FeCu (P4/mmm) by SevenNet-l3i5 (machine-learned potential) (remark: doubtful: the cell and its end members may not have kept one structure) -> energy of mixing from Cu and Fe in the Fm-3m structure 114.2 meV/atom
InGaS₂ (R3m), freestanding sheet, 1-layer by PET-OMAD-S+D3(BJ) (machine-learned potential) -> cleavage energy 0.45 J/m2
Mo₃SSe₃Te₂, neutral Se vacancy (site 2 of 3) in a sheet, 27-site supercell by DFT (PBE) (remark: doubtful) -> ionization energy 5.20 eV
SnSi₇ (R3) by WC -> computed band gap 0.00 eV
Se (P3₁21), neutral interstitial Se, 27-atom supercell, referenced to the pure elements by MACE-MPA-0+D3(BJ) (machine-learned potential) (remark: doubtful: it relaxed to a cell whose proportions differ from the given one's by over 8%) -> defect formation energy 0.45 eV
RuCoGeSi(001) (P2₁), 14.1 Å thick layer by DFT-LDA (remark: doubtful) -> work function 4.74 eV
RuCuAl₄ (I422) by PET-OMAD-S (machine-learned potential) -> energy of formation -0.33 eV/atom
AgNO₂ (Imm2), freestanding sheet, 1-layer by DFT-LDA -> cleavage energy 0.79 J/m2
Ni₂GeSi(010) (P2₁/m), 5.0 Å thick layer by DFT (PBEsol) -> surface energy 1.85 J/m2
CuAl₃ (P-3m1) by DFT (PBEsol) -> density of states within about 0.2 eV of the Fermi level 0.329 states/eV per atom
2H-Si(0001), 19.1 Å film with H-terminated surfaces by SCAN -> computed smallest direct gap 1.519 eV; vs expt.: bulk Si (Fd-3m): smallest direct gap 3.38 eV (298 K, approximate, transition at zone centre, electromodulation reflectance)
InGa2Al2As5 (Cm), neutral As vacancy (next to 1 Ga and 3 In), 30-atom cell by PBEsol+D3(BJ) (remark: doubtful) -> net spin moment of the cell 0.099 μB, largest spin moment on one atom 0.021 μB
LaCuOS (P4/nmm), neutral H interstitial, 32-atom cell, from the pure elements by PBE+D3 (remark: doubtful: it includes the strain energy of another functional's geometry) -> defect formation energy 2.42 eV
WMoSeS3 (P3m1) by PBE+D3(BJ) -> computed band gap 0.76 eV
Al₂TeSe (R3m), neutral Se on the Te site, 52-atom supercell, referenced to the pure elements by PET-OMat-S+D3(BJ) (machine-learned potential) -> defect formation energy -0.87 eV
WSSe (P3m1), As dopant on a Se site (site 2 of 4), 1 out of 12 by PBE+D3(BJ) -> substitution energy 1.53 eV